First-principles data

## ZrSiTe in P4/nmm
HSE06+D3 results
computed energy band gap: 0.00 eV

## CsTlSn2Te6 in P1
r2SCAN results
decomposition energy ΔEd (compound minus competing phases): 51 meV/atom

## Mn2TlAsTe in Ama2
r²SCAN+rVV10 results
maximum local magnetic moment: 4.02 Bohr magnetons
magnetization: 0.00 T
magnitude of the spin polarization at the Fermi level: 0.0 %
energy gain of the FM state over the most stable alternative spin configuration: -82.8 meV per magnetic atom

## AgVF6 in R-3
r²SCAN+rVV10 results
mean atomic volume: 11.8 Å³ per atom

## Ca(SH)Br in P6_3mc
r²SCAN+rVV10 results
crystallographic density Dx: 2.61 g/cc
decomposition energy ΔEd (compound minus competing phases): 29 meV/atom
cohesive energy: 3.79 eV atom⁻¹

## K2Zr(PO4)2 in P-3
r²SCAN+rVV10 results
mean atomic volume: 15.8 Å³ per atom

## BaNdCuS3 in Cmcm
PBE results
mean atomic volume: 24.7 Å³ per atom

## Rb2TlLu(PO4)2 in P-3m1
r2SCAN results
crystallographic density Dx: 5.51 g/cc
decomposition energy ΔEd (compound minus competing phases): 20 meV/atom
cohesive energy: 5.27 eV atom⁻¹